Computed values

a rutile cell of 8 TiO2 formula units with 2 Ti replaced with La and 1 O atom removed (film orientation: (101), in-plane lattice: clamped to MoO2, space group: P1, configuration: lowest in energy found, axes: ideal rutile cell) was studied in GGA-PBEsol (remark: the same calculation in r2SCAN+rVV10 missed its lab check; the rutile cell is probably only metastable; the rutile cell is partly reconstructed; for one orientation of the dopants; r2SCAN+rVV10 missed a lab check of how strain shifts anatase's soft mode; undoped rutile TiO2 comes out much too soft), where its soft-mode frequency along a equals 154 cm-1, its soft-mode frequency along b equals 212 cm-1, its soft-mode frequency along c equals 100 cm-1, its soft-mode share of the ionic permittivity along a equals 0.16, its soft-mode share of the ionic permittivity along b equals 0.10 and its soft-mode share of the ionic permittivity along c equals 0.13.